DFT results

ScRh4In3 (space group C2/m) by r2SCAN -> near-Fermi-level density of states (DOS, window half-width ≈ 0.4 eV) 0.438 states/eV per atom
cubic InNiGe (space group F-43m), (110)-oriented surface, film 4.2 angstroms in thickness by HSE06 (remark: doubtful: it includes the strain energy of another functional's geometry) -> surface energy σ 0.95 J/m2
Zr2V3Cr (space group R-3m), Hf substituting for Zr, 1 in 8 by r2SCAN+SOC -> substitutional energy -0.12 eV
LiAg3I4 (space group I-42m), neutral Li interstitial, 32-atom cell, from the pure elements by optPBE-vdW (remark: doubtful: it includes the strain energy of another functional's geometry) -> ΔEf 0.33 eV